At the DFT-LDA level, Cs2LiInCl6 in Fm-3m (on the lattice of Cs2LiFeCl6) (remark: doubtful) shows a harmonic mean of the directional hole effective masses of 1.253 m_0.
At the rVV10 level, C8H9FN2O3 in P-1 (remark: doubtful) shows a harmonic mean of the directional hole effective masses of 2.882 m_0.
According to vdW-DF-cx, C14H8S6 in P21/c has a harmonic mean of the directional hole effective masses of 2.203 m_0.
According to SCAN, MgLaLuO4 in Aem2 (at 2 GPa) (remark: doubtful) has a harmonic mean of the directional hole effective masses of 1.859 m_0.